Task: estimate the r2SCAN result for cubic zirconium(III) nitride (space group #225) (under a constant hydrostatic pressure of 8 GPa, in tension along [111], other stresses relaxed, stress and strain counted from the hydrostatic state).
Answer: strain enthalpy (at 1% tensile strain) 1.2 meV/atom, strain enthalpy (at 2.5% tensile strain) 7.7 meV/atom, strain enthalpy (at 5% tensile strain) 30.6 meV/atom, strain enthalpy (at 7.5% tensile strain) 68.3 meV/atom, strain enthalpy (at 10% tensile strain) 120.7 meV/atom and strain enthalpy (at 12.5% tensile strain) 187.0 meV/atom

Q: What does r2SCAN give for cubic carborundum (space group #216) (under a constant hydrostatic pressure of 4 GPa, in tension along [100], other stresses relaxed, stress and strain counted from the hydrostatic state)?
A: The strain enthalpy (at 30% tensile strain) is 1014.5 meV/atom, the strain enthalpy (at 32.5% tensile strain) is 1171.2 meV/atom, the strain enthalpy (at 35% tensile strain) is 1330.9 meV/atom, the strain enthalpy (at 37.5% tensile strain) is 1489.8 meV/atom and the strain enthalpy (at 40% tensile strain) is 1644.1 meV/atom.

Task: estimate the r2SCAN result for WC (space group P-6m2) (WC-type structure, under a constant hydrostatic pressure of 8 GPa, in shear on (0001) along [1-100], other stresses relaxed, stress and strain counted from the hydrostatic state).
Answer: strain enthalpy (at 1.4% shear strain) 2.1 meV/atom, strain enthalpy (at 3.5% shear strain) 13.1 meV/atom, strain enthalpy (at 7% shear strain) 51.6 meV/atom, strain enthalpy (at 10.5% shear strain) 113.2 meV/atom, strain enthalpy (at 12.2% shear strain) 150.9 meV/atom and strain enthalpy (at 14% shear strain) 192.3 meV/atom

Task: estimate the r2SCAN result for cubic elemental ruthenium (space group #225) (under a constant hydrostatic tension of 2 GPa, in tension along [111], other stresses relaxed, stress and strain counted from the hydrostatic state) (remark: past the first instability in r2SCAN).
Answer: strain enthalpy (at 5% tensile strain) 56.3 meV/atom, strain enthalpy (at 7.5% tensile strain) 119.3 meV/atom, strain enthalpy (at 10% tensile strain) 198.7 meV/atom, strain enthalpy (at 12.5% tensile strain) 289.7 meV/atom, strain enthalpy (at 15% tensile strain) 387.8 meV/atom and strain enthalpy (at 17.5% tensile strain) 489.3 meV/atom